First-principles data

SnWO5 (I4mm), at 6 GPa | PBE | volume change -5.439 %
MoN4NbTi2 (No. 123), pressurized to 8 GPa | PBEsol | volume change -2.346 %